La2PdAs2 in P63/mmc, Ni substituting for Pd, 1 in 6 by r2SCAN → density of states within about 0.4 eV of the Fermi energy 0.227 states/eV per atom
La8RuIrPt2 intermetallic in P2/m, no. 10, silver-on-platinum substitution (Ag_Pt), 1/8 substitution by PBEsol → density of states within about 0.4 eV of the Fermi energy 1.056 states/eV per atom
ScRhCuAl in F-43m, Ni substituting for Rh, 1 in 8 by r2SCAN → density of states within about 0.4 eV of the Fermi energy 0.513 states/eV per atom
Al3BN2P2 in P3m1, no. 156, neutral vacancy on the phosphorus sublattice (V_P) (3-fold site), 32-atom simulation cell by r2SCAN → density of states within about 0.4 eV of the Fermi energy 0.105 states/eV per atom
Co5NiCu2 in Pmm2, neutral Co-on-Cu antisite (next to 10 Co and 2 Cu), 32-atom cell by HISS (remark: doubtful: the cells may be in different spin or electronic states, so their differences needn't come from the stated change) → density of states within about 0.4 eV of the Fermi energy 0.236 states/eV per atom, spin polarisation of the electronic states near the Fermi level -7.60 %, total spin magnetic moment of the cell 44.2 μB, largest on-site spin moment 2.218 μB
Mg2Pd3Cu3 in Pmmm, neutral Mg-on-Cu antisite (next to 4 Cu, 4 Mg and 4 Pd), 32-atom cell by HISS → density of states within about 0.4 eV of the Fermi energy 0.171 states/eV per atom
tin silicide SnSi5 in Cmc21, no. 36, gallium-on-silicon substitution (Ga_Si) (site 2 of 5), 1/30 substitution by rev-vdW-DF2 → density of states within about 0.4 eV of the Fermi energy 0.081 states/eV per atom
Hf4FeGa intermetallic in P4/mcc, no. 124, tin-on-gallium substitution (Sn_Ga), 1/4 substitution by HSE06 → density of states within about 0.4 eV of the Fermi energy 0.619 states/eV per atom
Ta6Mo in R-3m, W substituting for Ta (next to 3 Mo and 11 Ta), 1 in 24 by HSE06 → density of states within about 0.4 eV of the Fermi energy 0.881 states/eV per atom
La10Ge3As3 in P-62m, no. 189, gallium-on-germanium substitution (Ga_Ge), 1/6 substitution by SOGGA → density of states within about 0.4 eV of the Fermi energy 1.022 states/eV per atom
CaMg14Hf in P-6m2, Li substituting for Mg (next to 2 Ca and 10 Mg), 1 in 28 by r²SCAN+SOC → density of states within about 0.4 eV of the Fermi energy 0.513 states/eV per atom
Ti2Mo3Si4 in P21/c, Sb substituting for Si (next to 4 Mo, 1 Si and 4 Ti), 1 in 16 by MS1 → density of states within about 0.4 eV of the Fermi energy 0.666 states/eV per atom
AgCu4Al3 intermetallic in P3m1, no. 156, gold-on-copper substitution (Au_Cu) (next to 6 Al and 6 Cu), 6.25% Au-doped by r2SCAN → density of states within about 0.4 eV of the Fermi energy 0.276 states/eV per atom
MgIrPtZn intermetallic in F-43m, no. 216, palladium-on-platinum substitution (Pd_Pt), 1/8 substitution by BEEF-vdW → density of states within about 0.4 eV of the Fermi energy 0.318 states/eV per atom
MnFePd2Ni4 intermetallic in Pm, no. 6, platinum-on-palladium substitution (Pt_Pd) (site 2 of 4), 25% Pt-doped by LDA → density of states within about 0.4 eV of the Fermi energy 1.004 states/eV per atom, spin polarisation of the electronic states near the Fermi level -13.28 %, total spin magnetic moment of the cell 18.45 μB, largest on-site spin moment 3.449 μB
Ta2MoPd intermetallic in P4/mmm, no. 123, tungsten-on-molybdenum substitution (W_Mo), 1/8 substitution by HSE06 → density of states within about 0.4 eV of the Fermi energy 0.649 states/eV per atom
lanthanum ruthenium platinum phosphide La2RuPt3P4 in P-4m2, no. 115 by r²SCAN+SOC → density of states within about 0.4 eV of the Fermi energy 0.450 states/eV per atom
Sc5CSe4 in I4/m, no. 87, bromine-on-selenium substitution (Br_Se), 1/12 substitution by HSE06 → density of states within about 0.4 eV of the Fermi energy 0.393 states/eV per atom
zirconium titanium molybdenum carbide Zr3TiMoC5 in Cm, no. 8, neutral oxygen interstitial defect (O_i), 30-atom simulation cell by PBEsol (remark: doubtful: the cells may differ in a second way, such as a distortion that only some of them made, so their differences needn't come from the stated change) → density of states within about 0.4 eV of the Fermi energy 0.216 states/eV per atom
Mg2Zr2Zn intermetallic in I4/mmm, no. 139 by TPSS → density of states within about 0.4 eV of the Fermi energy 0.752 states/eV per atom
palladium ruthenium fluoride PdRuF6 in R-3, no. 148, osmium-on-ruthenium substitution (Os_Ru), 1/4 substitution by r²SCAN+rVV10 (remark: doubtful: the cells may be in different spin or electronic states, so their differences needn't come from the stated change) → density of states within about 0.4 eV of the Fermi energy 0.379 states/eV per atom, spin polarisation of the electronic states near the Fermi level -55.46 %, total spin magnetic moment of the cell 4.005 μB
zirconium zinc nitride Zr3Zn3N in Fd-3m, no. 227, tantalum-on-zirconium substitution (Ta_Zr), 1/12 substitution by r2SCAN → density of states within about 0.4 eV of the Fermi energy 0.593 states/eV per atom
calcium platinum phosphide CaPt3P in C2/m, no. 12, neutral vacancy on the platinum sublattice (V_Pt) (9-fold site), 30-atom simulation cell by PBEsol → density of states within about 0.4 eV of the Fermi energy 0.382 states/eV per atom
Mo4Cr intermetallic in I4/m, no. 87, neutral vacancy on the molybdenum sublattice (V_Mo), 25-atom simulation cell by PBEsol → density of states within about 0.4 eV of the Fermi energy 0.727 states/eV per atom
In5Ga2As2Sb5 in Cm, no. 8, germanium-on-indium substitution (Ge_In) (site 3 of 5), 1/15 substitution by PBEsol → density of states within about 0.4 eV of the Fermi energy 0.117 states/eV per atom
ThCuAsO in P4/nmm, no. 129 by HSE06 → density of states within about 0.4 eV of the Fermi energy 0.025 states/eV per atom
AuCu2GaS4 in I-42m by HSE06 → density of states within about 0.4 eV of the Fermi energy 0.465 states/eV per atom
Si5C7 in Pmm2, no. 25, neutral silicon antisite on the carbon site (Si_C) (site 6 of 7), 48-atom simulation cell by PBEsol → density of states within about 0.4 eV of the Fermi energy 0.119 states/eV per atom
ordered MgHf0.5Ti0.5PN in P-1, no. 2 by MGGAC → density of states within about 0.4 eV of the Fermi energy 0.064 states/eV per atom
Sc4Ag2ZnAl intermetallic in R-3m, no. 166, neutral silver antisite on the zinc site (Ag_Zn), 32-atom simulation cell by LDA → density of states within about 0.4 eV of the Fermi energy 0.988 states/eV per atom
Zr2TaSe5Te in P1, no. 1, neutral vacancy on the tantalum sublattice (V_Ta), 36-atom simulation cell by HSE06+D3(BJ) → density of states within about 0.4 eV of the Fermi energy 0.138 states/eV per atom
manganese cobalt tungsten germanide Mn12Co12WGe11 in P-62m, no. 189 by AM05 → density of states within about 0.4 eV of the Fermi energy 0.856 states/eV per atom, spin polarisation of the electronic states near the Fermi level -14.42 %, largest on-site spin moment 2.531 μB